InGaZnO4 (amorphous), O atom (bonded to 2 In, 1 Ga and 1 Zn; 2.74 Å from the defect) at interstitial H (charge -1; as H on metal; nearest metals In at 1.9 Å, In at 1.9 Å, Ga at 2.8 Å, Ga at 2.8 Å and Zn at 3.2 Å) | LAK on r²SCAN geometries (remark: such values missed their lab check; a learned potential made the glass; usually not the lowest form at this charge; includes a lasting rearrangement of the glass) | ¹⁷O quadrupole coupling C_Q (eQV_zz/h) -2.31 MHz